DFT results

We ran DFT-HSE06 on Ru8Pt (I4/mmm) and found that its average DOS within approximately ±0.2 eV of the Fermi level is 0.845 states/eV per atom. We ran HSEsol on AlB3N3P (Amm2) and found that its average DOS within approximately ±0.2 eV of the Fermi level is 0.101 states/eV per atom. We ran r2SCAN+rVV10 on Mo2CoSi2 (C2/m) and found that its average DOS within approximately ±0.2 eV of the Fermi level is 0.630 states/eV per atom. We ran DFT-r2SCAN on InLa2O2 (I4/mmm) (-1.6% biaxial strain parallel to (001)) and found that its average DOS within approximately ±0.2 eV of the Fermi level is 0.802 states/eV per atom, its total energy per atom referenced to zero strain is 3.877 meV per atom and its average of the two in-plane principal stresses (tension taken as positive) is -1.906 GPa. When BaTi2InO6 (Cm) (on the lattice of BaTi2AlO6) is calculated with AM05, the average DOS within approximately ±0.2 eV of the Fermi level is 0.284 states/eV per atom, the spin polarisation of the electronic states near the Fermi level is 56.19 % and the largest local spin magnetic moment μ_spin is 0.509 μB. When Fe3CoN4 (P-43m) is calculated with DFT-HSE06, the average DOS within approximately ±0.2 eV of the Fermi level is 0.216 states/eV per atom. We ran DFT-PBEsol on ordered Ge0.125Si0.875 (R-3m) (+0.8% biaxial strain parallel to (0001)) and found that its average DOS within approximately ±0.2 eV of the Fermi level is 0.449 states/eV per atom, its total energy per atom referenced to zero strain is 1.392 meV per atom and its average of the two in-plane principal stresses (tension taken as positive) is 1.295 GPa. When Ga2Cr2Se5 (P-3m1) is calculated with rVV10, the average DOS within approximately ±0.2 eV of the Fermi level is 0.456 states/eV per atom, the largest local spin magnetic moment μ_spin is 3.542 μB, the E_MCA (positive: easy axis, negative: easy plane) is 0.055 meV per atom, the MAE density (easy axis if positive) is 0.379 MJ/m³, the local orbital moment on the most magnetic species is 0.000 μB and the shear modulus (VRH average) is 18.16 GPa. When AuNb (P4/mmm) ((001)-plane biaxial strain: +2%, cell clamped out of plane) is calculated with optB88-vdW, the average DOS within approximately ±0.2 eV of the Fermi level is 0.882 states/eV per atom, the mean magnitude of the group velocity on the Fermi surface is 5.080 10⁵ m/s, the total energy per atom referenced to zero strain is 15.05 meV per atom and the average of the two in-plane principal stresses (tension taken as positive) is 6.561 GPa. When SiPd2 (I4/mmm) (under +1.12% shear between [100] and [001]) is calculated with DFT-r2SCAN, the average DOS within approximately ±0.2 eV of the Fermi level is 0.333 states/eV per atom, the total energy per atom referenced to zero strain is 0.355 meV per atom and the shear stress τ is 0.726 GPa. We ran DFT-HSE06 on BaCo3Cu2 (P6/mmm) and found that its average DOS within approximately ±0.2 eV of the Fermi level is 0.329 states/eV per atom, its spin polarisation of the electronic states near the Fermi level is -32.27 %, its shear modulus (VRH average) is 29.43 GPa, its E_Hill is 76.68 GPa, its C11 is 102.9 GPa and its C12 is 51.68 GPa. When Sr3Al2Cd4 (C2/m) is calculated with DFT (LDA), the average DOS within approximately ±0.2 eV of the Fermi level is 0.503 states/eV per atom. When Ag8Li (P-3m1) (-2.25% uniaxial strain along [0001]) is calculated with MN15-L, the average DOS within approximately ±0.2 eV of the Fermi level is 0.265 states/eV per atom. When CoTi2S4 (C2/m) (at 2 GPa) is calculated with TM, the average DOS within approximately ±0.2 eV of the Fermi level is 0.555 states/eV per atom. We ran DFT-HSE06 on V4C3O (R-3m) and found that its average DOS within approximately ±0.2 eV of the Fermi level is 0.351 states/eV per atom. When W2N (P-31m) is calculated with LDA+SOC, the average DOS within approximately ±0.2 eV of the Fermi level is 0.567 states/eV per atom. We ran revTPSS on AlMg2 (C2/c) and found that its average DOS within approximately ±0.2 eV of the Fermi level is 0.439 states/eV per atom. We ran DFT-PBEsol on ordered Sn0.5Si2.5C (Pmm2) (under +1.8% shear between [010] and [100]) and found that its average DOS within approximately ±0.2 eV of the Fermi level is 0.282 states/eV per atom, its total energy per atom referenced to zero strain is 0.857 meV per atom and its shear stress τ is 1.077 GPa. We ran DFT-PBEsol on AlNiRu (Cmcm) and found that its average DOS within approximately ±0.2 eV of the Fermi level is 0.907 states/eV per atom. When Pd2Ni7 (P-31m) is calculated with PBEsol+SOC, the average DOS within approximately ±0.2 eV of the Fermi level is 1.677 states/eV per atom, the largest local spin magnetic moment μ_spin is 0.687 μB and the maximum magnitude of the site-projected orbital moment is 0.056 μB. We ran DFT-HSE06 on cubic perovskite BiBaO3 (6 GPa) and found that its average DOS within approximately ±0.2 eV of the Fermi level is 0.117 states/eV per atom. When CdCa2Ba (Cmcm) is calculated with DFT-r2SCAN, the average DOS within approximately ±0.2 eV of the Fermi level is 1.091 states/eV per atom, the shear modulus (VRH average) is 7.44 GPa, the E_Hill is 19.62 GPa, the VRH Poisson's ratio is 0.318, the longitudinal sound speed in the polycrystalline material is 2.905 km/s and the v_t (polycrystal) is 1.500 km/s. We ran optPBE-vdW on 1T-NbS2 (P-3m1) and found that its average DOS within approximately ±0.2 eV of the Fermi level is 0.638 states/eV per atom, its mean magnitude of the group velocity on the Fermi surface is 4.168 10⁵ m/s, its shear modulus (VRH average) is 26.73 GPa, its E_Hill is 65.50 GPa, its structural energy difference relative to the R3m form is 24.77 meV per atom and its VRH Poisson's ratio is 0.225. When Sn2Te3 (R-3m) (+3% biaxial strain parallel to (0001)) is calculated with r2SCAN+rVV10 (remark: doubtful: it relaxed to a cell whose proportions differ from the given one's by over 8%), the average DOS within approximately ±0.2 eV of the Fermi level is 0.309 states/eV per atom, the total energy per atom referenced to zero strain is 11.72 meV per atom and the average of the two in-plane principal stresses (tension taken as positive) is 1.083 GPa. We ran DFT (LDA) on Ni5PdFe2 (Pmmm) and found that its average DOS within approximately ±0.2 eV of the Fermi level is 0.754 states/eV per atom, its spin polarisation of the electronic states near the Fermi level is -59.81 % and its largest local spin magnetic moment μ_spin is 2.805 μB. We ran MS2 on A15 IrCr3 (10 GPa) and found that its average DOS within approximately ±0.2 eV of the Fermi level is 1.307 states/eV per atom. We ran DFT-r2SCAN on Fe6GaTl (P4/mmm) and found that its average DOS within approximately ±0.2 eV of the Fermi level is 0.554 states/eV per atom, its spin polarisation of the electronic states near the Fermi level is -37.78 %, its shear modulus (VRH average) is 49.03 GPa, its E_Hill is 131.5 GPa, its C11 is 159.6 GPa and its C12 is 130.2 GPa. When Al4ZrTa (F-43m) is calculated with SCAN, the average DOS within approximately ±0.2 eV of the Fermi level is 0.417 states/eV per atom. When Sc3CuO (Cmcm) is calculated with LDA (VWN), the average DOS within approximately ±0.2 eV of the Fermi level is 0.890 states/eV per atom. We ran DFT-PBEsol on Fe3Ta2Zr (P4/mmm) and found that its average DOS within approximately ±0.2 eV of the Fermi level is 0.778 states/eV per atom, its spin polarisation of the electronic states near the Fermi level is 60.21 %, its shear modulus (VRH average) is 65.66 GPa, its E_Hill is 178.2 GPa, its C11 is 332.4 GPa and its C12 is 152.3 GPa. When WReS4 (P-6m2) is calculated with r2SCAN+D3(BJ), the average DOS within approximately ±0.2 eV of the Fermi level is 0.568 states/eV per atom. When Ti3GeO (Pm-3m) is calculated with DFT-r2SCAN, the average DOS within approximately ±0.2 eV of the Fermi level is 0.705 states/eV per atom, the spin polarisation of the electronic states near the Fermi level is -18.69 % and the largest local spin magnetic moment μ_spin is 0.785 μB.